Q: What does r2SCAN+rVV10 give for LaYAl2O6 (P4/mmm, #123)?
A: The CBM effective mass is 0.52 m_e.

Q: What does PET-OMAD-S (machine-learned potential) give for InGaAlN3 (P3m1, #156)?
A: The mean atomic volume is 12 A^3/atom.

Q: What does GLLB-SC give for InGaAlP3 (P3m1, #156) (+2.4% shear strain between [1-100] and [0001])?
A: The CBM effective mass is 0.14 m_e.

Q: What does rev-vdW-DF2 give for Ti2STe3 (P3m1) (on the lattice of Mo2STe3)?
A: The density of states within about 0.2 eV of the Fermi energy is 0.824 states/eV per atom.